First-principles data

RhAl$_{2}$ (Fm-3m) / r2SCAN / lowest optical phonon frequency at Γ (imaginary shown as negative) 246.9 cm^-1
rhombohedral KNbO$_{3}$, +1.6% biaxial strain parallel to (0001) / r2SCAN / lowest optical phonon frequency at Γ (imaginary shown as negative) 171.9 cm^-1
BaCaF2Cl2 (P4mm), +0.8% uniaxial strain along [001] / LDA / lowest optical phonon frequency at Γ (imaginary shown as negative) 105.7 cm^-1 / average high-frequency dielectric constant 3.227 / static refractive index n(0) averaged over directions 1.796 / Δn (n$_{e}$ − n$_{o}$) -0.022
LaLuO$_{3}$ (P3m1) / PBE / lowest optical phonon frequency at Γ (imaginary shown as negative) 93.94 cm^-1 / average high-frequency dielectric constant 4.498 / static refractive index n(0) averaged over directions 2.121 / Δn (n$_{e}$ − n$_{o}$) -0.043
fluorite-type ScH$_{2}$ (Fm-3m), +3% (001) biaxial strain, out-of-plane dimension fixed / PBEsol / lowest optical phonon frequency at Γ (imaginary shown as negative) 939.9 cm^-1
NaLaRu$_{2}$O$_{6}$ (Amm2) / MACE-MPA-0 (machine-learned potential) / lowest optical phonon frequency at Γ (imaginary shown as negative) 90.44 cm^-1
SnGeSeTe (P4mm) / SevenNet-l3i5 (machine-learned potential) / lowest optical phonon frequency at Γ (imaginary shown as negative) 40.96 cm^-1
InOF (Fddd), [100]–[010] shear strain: +2.25% / PET-OMat-S (machine-learned potential) / lowest optical phonon frequency at Γ (imaginary shown as negative) -27.59 cm^-1
MnCoPd$_{3}$Ni$_{3}$ (P-4m2) / PET-OMat-S (machine-learned potential) / lowest optical phonon frequency at Γ (imaginary shown as negative) 106.4 cm^-1
Cu3Au-type PtCu$_{3}$ / SevenNet-0 (machine-learned potential) / lowest optical phonon frequency at Γ (imaginary shown as negative) 113.1 cm^-1
gamma-TiAl, at 9 GPa / PET-OMAD-S (machine-learned potential) / lowest optical phonon frequency at Γ (imaginary shown as negative) 296.3 cm^-1
In$_{3}$GaSe$_{4}$ (I-42m), using the In$_{3}$GaTe$_{4}$ cell parameters / PBE / lowest optical phonon frequency at Γ (imaginary shown as negative) -39.31 cm^-1
Ga$_{2}$AlPAs$_{2}$ (Imm2) / PBE / lowest optical phonon frequency at Γ (imaginary shown as negative) 77.40 cm^-1
fluorite-type MgF$_{2}$ (Fm-3m) / LDA / lowest optical phonon frequency at Γ (imaginary shown as negative) 284.3 cm^-1 / average high-frequency dielectric constant 2.124; vs measured: MgF2 (rutile, P42/mnm): electronic permittivity 1.9
CsNaSnF6 (P3m1) / PBEsol / lowest optical phonon frequency at Γ (imaginary shown as negative) -30.14 cm^-1
Ti$_{7}$Ag$_{3}$Al$_{4}$ (P4mm) / EAM (force field) / lowest optical phonon frequency at Γ (imaginary shown as negative) 25.48 cm^-1